Simulation summary

According to r2SCAN+rVV10, a surface Si atom (bonded to 3 Si, and to Cl of the adsorbate; 0.3 Å below the adsorbate-free surface's top heavy atom; one of 2 alike) beside reacted Cl2 (split into 2 × Cl (on Si)) on Si(100)-p(2×2) (clean, buckled dimers) (θ = 0.85 nm⁻²) (remark: other products may be lower) has a smallest bonded Si–Si distance of 2.36 angstrom, a longest Si–Si bond of 2.41 angstrom and a d(Si–Cl_ads) of 2.07 angstrom.